Simulation summary

Within r2SCAN+rVV10, lepidocrocite (FeO(OH)) (space group Cmc21, orthorhombic) is found to have a mass per unit volume of 4.05 g/cm³, a decomposition energy (negative if stable) of 38 meV atom⁻¹ and an energy of cohesion of 4.69 eV per atom. Experiment gives it a density of 3.96 g/cm³ (lepidocrocite, γ, calculated from X-ray cell). The (013) surface of NaCoPdO4 (space group Imma) (no spin) was studied in r2SCAN, where its γ_surf equals 1.53 J/m^2.